{"formula": "NaAgOsBr6", "sg": "P-31c", "xc": "r2SCAN+rVV10", "average Na Bader charge [e]": 0.86, "average Ag Bader charge [e]": 0.58, "average Os Bader charge [e]": 1.11, "average Br Bader charge [e]": -0.42}
{"formula": "Ag4ZnF6", "sg": "P4/mnc", "xc": "DFT-r2SCAN", "ρ [g/cc]": 6.66}
{"formula": "BaTiS3 (barium titanium trisulfide)", "sg": "Cmc21, No. 36", "xc": "DFT-r2SCAN", "convex hull distance ΔE_hull [meV/atom]": 0.0, "cohesive energy [eV per atom]": 5.06, "ρ [g/cc]": 3.99}
{"formula": "Ni12Sn3Bi", "sg": "P4/mmm", "xc": "DFT-r2SCAN", "shortest Ni–Ni bond length [Å]": 2.59, "shortest Ni–Sn distance [Å]": 2.60, "shortest Ni–Bi distance [Å]": 2.63}
{"formula": "TlH2PO3", "sg": "Pna21", "xc": "r2SCAN shifted to the HSE06 gap", "long-wavelength index of refraction": 1.75, "electronic contribution to the dielectric constant": 3.07, "n at 589 nm": 1.79, "long-wavelength birefringence": 0.018, "birefringence at a wavelength of 589 nm": 0.020, "constringence": 33}
{"formula": "C30H22", "sg": "P-1, No. 2", "xc": "r2SCAN+rVV10 shifted to the HSE06 gap", "long-wavelength index of refraction": 1.88, "electronic contribution to the dielectric constant": 3.55, "n at 589 nm": 1.96, "long-wavelength birefringence": 0.315, "birefringence at a wavelength of 589 nm": 0.385, "constringence": 14}
{"formula": "SnY8As3Te4", "sg": "R-3m, No. 166", "xc": "r2SCAN+rVV10", "ρλ along the worst axis [×10⁻¹⁶ Ω m²]": 31.7}
{"formula": "Zr8O2N3", "sg": "C2/m", "xc": "DFT-r2SCAN", "optical dielectric constant (real part, 633 nm)": 1.5, "absorptive part ε2 of the complex permittivity for 633 nm light": 17}